Calculated properties

DFT-r2SCAN gives dilute-limit Ru incorporation in niobium monophosphide (I4_1md) (remark: it replaces Nb) a heat of solution at saturation of 1.14 eV and a change of volume of -4.9 Å³ per solute atom.
DFT-r2SCAN gives dilute-limit Zr incorporation in Si4 Y5 (Pnma) (remark: it replaces Y) a heat of solution at saturation of 0.21 eV, a change of volume of -7.8 Å³ per solute atom and a solute moment of 0.6 μB.
DFT-r2SCAN gives dilute-limit S incorporation in CsCl-type nickel monoaluminide (remark: it replaces Al) a heat of solution at saturation of 2.83 eV and a change of volume of 0.9 Å³ per solute atom.
DFT-r2SCAN predicts that dilute-limit S incorporation in B31 nickel monosilicide (remark: it replaces Si) has a heat of solution at saturation of 1.69 eV and a change of volume of 2.0 Å³ per solute atom.
DFT-r2SCAN gives dilute-limit Nb incorporation in Al7 Co1 Cu2 (P4/mnc) (remark: it replaces Al) a heat of solution at saturation of 2.06 eV and a change of volume of 2.5 Å³ per solute atom.
DFT-r2SCAN predicts that dilute-limit Ga incorporation in Te4 V3 (C2/m) (remark: it replaces V) has a heat of solution at saturation of 0.57 eV and a change of volume of 9.0 Å³ per solute atom.
DFT-r2SCAN predicts that dilute-limit Te incorporation in B1 Lu1 Ni4 (P6/mmm) (remark: it replaces Ni) has a heat of solution at saturation of 1.50 eV and a change of volume of 11.9 Å³ per solute atom.
DFT-r2SCAN predicts that dilute-limit Ti incorporation in Nb4AlC3 MAX phase (remark: it replaces Nb) has a heat of solution at saturation of -0.26 eV and a change of volume of -2.8 Å³ per solute atom.
DFT-r2SCAN gives dilute-limit W incorporation in tantalum digermanide (P6_222) (remark: it replaces Ta) a heat of solution at saturation of 0.55 eV and a change of volume of -2.7 Å³ per solute atom.
DFT-r2SCAN gives dilute-limit Ti incorporation in Ge2 Pd2 Y1 (I4/mmm) (remark: it replaces Pd) a heat of solution at saturation of 0.58 eV and a change of volume of 2.9 Å³ per solute atom.
DFT-r2SCAN gives a dilute Mg-on-Mo substitution (Mg_{Mo}) in alpha-molybdenum monoboride a heat of solution at saturation of 0.42 eV and a change of volume of 0.7 Å³ per solute atom.
DFT-r2SCAN gives a dilute Mo solute in La2Rh3Sn5 (Ibam) (remark: it replaces Rh) a heat of solution at saturation of 1.16 eV, a change of volume of 5.2 Å³ per solute atom and a solute moment of 1.2 μB.
DFT-r2SCAN predicts that dilute-limit Ga incorporation in B27 titanium monosilicide (remark: it replaces Si) has a heat of solution at saturation of 0.17 eV and a change of volume of 3.0 Å³ per solute atom.
DFT-r2SCAN gives dilute-limit Rh incorporation in η-AuSn4 (Ccce) (remark: it replaces Au) a heat of solution at saturation of -0.34 eV and a change of volume of -10.9 Å³ per solute atom.
DFT-r2SCAN predicts that dilute-limit Pt incorporation in C1 Cr6 N2 (P-31m) (remark: it replaces Cr) has a heat of solution at saturation of 2.27 eV and a change of volume of 5.7 Å³ per solute atom.
DFT-r2SCAN predicts that dilute-limit Sn incorporation in Al8 Ho1 Mn4 (I4/mmm) (remark: it replaces Al) has a heat of solution at saturation of 0.69 eV and a change of volume of 7.5 Å³ per solute atom.
DFT-r2SCAN predicts that a dilute O-on-B substitution (O_{B}) in tau-boride U2Co21B6 has a heat of solution at saturation of 5.55 eV, a change of volume of 3.3 Å³ per solute atom and a solute moment of 0.1 μB.
DFT-r2SCAN gives a dilute Y-on-Fe substitution (Y_{Fe}) in tetragonal iron hemiboride (I4/mcm) a heat of solution at saturation of 4.11 eV, a change of volume of 14.1 Å³ per solute atom and a solute moment of -0.1 μB.
DFT-r2SCAN gives dilute-limit V incorporation in Ag1 Au2 (Immm) (remark: it replaces Ag) a heat of solution at saturation of 0.48 eV, a change of volume of -1.5 Å³ per solute atom and a solute moment of 2.6 μB.
DFT-r2SCAN gives a dilute Cr solute in Sc3Fe2Si3 (Cmcm) (remark: it replaces Fe) a heat of solution at saturation of 0.32 eV, a change of volume of 5.5 Å³ per solute atom and a solute moment of 2.6 μB.
DFT-r2SCAN gives a dilute O-on-B substitution (O_{B}) in tau-Co23B6 a heat of solution at saturation of 3.79 eV, a change of volume of 2.5 Å³ per solute atom and a solute moment of 0.2 μB.
r²SCAN+rVV10 gives dilute-limit Sc incorporation in Eu1 S2 Tl1 (R-3m) (remark: it replaces Eu) a heat of solution at saturation of 0.04 eV and a change of volume of -14.0 Å³ per solute atom.
DFT-r2SCAN gives dilute-limit V incorporation in Co1 Mn1 P1 (Pnma) (remark: it replaces Mn) a heat of solution at saturation of 0.22 eV, a change of volume of 0.8 Å³ per solute atom and a solute moment of 0.3 μB.
r²SCAN+rVV10 gives dilute-limit Cu incorporation in zinc-blende mercury(II) telluride (remark: it replaces Hg) a heat of solution at saturation of 0.20 eV and a change of volume of -27.0 Å³ per solute atom.
DFT-r2SCAN predicts that a dilute O solute on N's site in Sc3GaN (Pm-3m) has a heat of solution at saturation of 0.00 eV and a change of volume of -1.8 Å³ per solute atom.
DFT-r2SCAN gives dilute-limit V incorporation in delta-dinickel silicide (remark: it replaces Ni) a heat of solution at saturation of 0.72 eV, a change of volume of 5.1 Å³ per solute atom and a solute moment of 1.4 μB.
DFT-r2SCAN gives dilute-limit Ta incorporation in Ge2 Rh2 Th1 (I4/mmm) (remark: it replaces Rh) a heat of solution at saturation of 0.87 eV and a change of volume of 6.5 Å³ per solute atom.
DFT-r2SCAN gives dilute-limit Pd incorporation in chromium aluminium carbide MAX phase (P6_3/mmc) (remark: it replaces Al) a heat of solution at saturation of 1.20 eV and a change of volume of 1.8 Å³ per solute atom.
DFT-r2SCAN predicts that a dilute Ni solute in Sr2Cr3As2O2 (I4/mmm) (remark: it replaces Cr) has a heat of solution at saturation of 0.09 eV, a change of volume of -3.5 Å³ per solute atom and a solute moment of 0.4 μB.
DFT-r2SCAN predicts that a dilute Se solute in Mn3Al10 (P63/mmc) (remark: it replaces Al) has a heat of solution at saturation of 2.32 eV and a change of volume of 6.3 Å³ per solute atom.
DFT-r2SCAN predicts that dilute-limit La incorporation in Ag1 Cu3 (P4/mmm) (remark: it replaces Ag) has a heat of solution at saturation of 2.07 eV and a change of volume of 17.9 Å³ per solute atom.
DFT-r2SCAN predicts that dilute-limit Sc incorporation in Cu1 P1 Zr4 (P4/mcc) (remark: it replaces Zr) has a heat of solution at saturation of 0.41 eV and a change of volume of 0.5 Å³ per solute atom.